Calculated properties

## amorphous Ga-Zn oxide (Ga:Zn = 1:2), O atom (bonded to 1 Ga and 3 Zn at 1.85 to 2.10 Å) (the 2nd highest in coupling of 3 such), defect-free, quenched sample 7
r2SCAN with semicore states results
remark: such values missed their lab check; a learned potential made the glass; the sign means little, as η is near 1
quadrupole coupling C_Q of ¹⁷O: -2.06 MHz

## In-Ga-Zn oxide (amorphous, 1:3:2 metal atomic ratio), O atom (bonded to 2 Ga and 1 Zn; 3.24 Å from the defect) at interstitial H (charge +1; as a hydroxyl; nearest metals Zn at 2.2 Å, Zn at 2.4 Å, In at 2.6 Å, Zn at 2.6 Å and Ga at 2.9 Å)
HSE06 on r2SCAN geometries results
remark: such values missed their lab check; a learned potential made the glass
quadrupole coupling C_Q of ¹⁷O: 5.21 MHz